First-principles data

titanium boride TiB2 (P6/mmm, hexagonal), bound O–vacancy pair, with the vacancy on the B site, / RPBE on rescaled r2SCAN geometries (remark: not checked against measurements) / common logarithm of the vacancy content per matrix atom that puts half of the O in O–vacancy complexes at 100 °C -43.8 / common logarithm of the vacancy content per matrix atom that puts half of the O in O–vacancy complexes at 400 °C -24.6 / common logarithm of the vacancy content per matrix atom that puts half of the O in O–vacancy complexes at 800 °C -15.7